Simulation summary

HfRh2Zr (Cmcm) by r²SCAN → density 11.08 g/cm³, energy above competing phases -7 meV/atom, cohesive energy 6.66 eV/atom, states at Fermi level 0.37 per eV per atom
Ba2CaMoO6 (Fm-3m) by r²SCAN → density 5.70 g/cm³, energy above competing phases -46 meV/atom, cohesive energy 5.83 eV/atom